DFT results

Q: What does HSE06 give for a neutral O interstitial in MgCd2Zn4Te7 (R3m) (42-atom cell, from the pure elements)?
A: The formation enthalpy is -0.3 eV.

Task: estimate the r2SCAN result for Y substituting for Sc in thortveitite (Sc2Si2O7) (C2/m) (1 in 6).
Answer: calculated largest spacing between adjacent energy levels near the Fermi level 5.056 eV and calculated gap between the highest occupied and lowest unoccupied levels 5.056 eV

Task: estimate the optB88-vdW result for Ta substituting for W in Nb4W2RuCu (R-3m) (1 in 8) (remark: doubtful: it includes the strain energy of another functional's geometry).
Answer: substitution energy E_sub 0.1 eV

Task: estimate the r²SCAN+D3(BJ) result for NbMo3S6Se2 (Pm).
Answer: electronic DOS in a window of about ±0.4 eV centered on the Fermi energy 0.306 states/eV per atom

Task: estimate the PBEsol result for substitutional gold on the silicon site (Au_Si) (site 2 of 2) in α-Si3N4 (substitution level 1/12).
Answer: substitution energy E_sub 9.5 eV

Task: estimate the HISS result for a (10-10) slab of NiIn6Bi2 (P-62m) (6.9 Å thin film) (remark: doubtful).
Answer: electronic DOS in a window of about ±0.2 eV centered on the Fermi energy 0.346 states/eV per atom

Q: What does r2SCAN give for the neutral phosphorus self-interstitial (P_i) in RhPO5 (C2/c) (28-atom host supercell, chemical potentials taken from the elemental phases)?
A: The formation enthalpy is -4.5 eV.

Task: estimate the r²SCAN+rVV10 result for HfSeH2 (R-3m).
Answer: average electron effective mass 0.49 mₑ

Q: What does HSE03 give for a (100) slab of LuCuAs2 (P4/nmm) (5.7 Å thin film)?
A: The calculated energy gap is 0.0 eV.

Task: estimate the HSE06 result for the (001) surface of NaIn2I3 (Immm) (21.5 Å film).
Answer: calculated smallest valence-to-conduction band gap at the same k-point 2.406 eV

Task: estimate the HSE06 result for a neutral sulfur vacancy (V_S) in Nb4B2SnS (P-6m2) (32-atom host supercell, chemical potentials taken from the elemental phases) (remark: doubtful: it includes the strain energy of another functional's geometry).
Answer: formation enthalpy 3.9 eV

Task: estimate the r2SCAN result for VW (Fd-3m).
Answer: electronic DOS in a window of about ±0.2 eV centered on the Fermi energy 0.911 states/eV per atom and average vF 5.055 10⁵ m/s

Q: What does PBEsol give for a neutral C interstitial in Rh3Zn (P63/mmc) (24-atom cell, Rh-rich)?
A: The formation enthalpy is 0.1 eV.

Task: estimate the MS-B86bl result for substitutional scandium on the lutetium site (Sc_Lu) in fergusonite LuNbO4 (C2/c) (substitution level 1/4) (remark: doubtful: it includes the strain energy of another functional's geometry).
Answer: substitution energy E_sub 0.5 eV

Task: estimate the PBEsol result for a (100) slab of PbFCl-type TbOCl (3.9 Å thin film).
Answer: net magnetization 2.0 μ_B/atom

Task: estimate the BEEF-vdW result for substitutional tantalum on the titanium site (Ta_Ti) in A15 Ti3Pd (substitution level 1/24).
Answer: electronic DOS in a window of about ±0.4 eV centered on the Fermi energy 1.322 states/eV per atom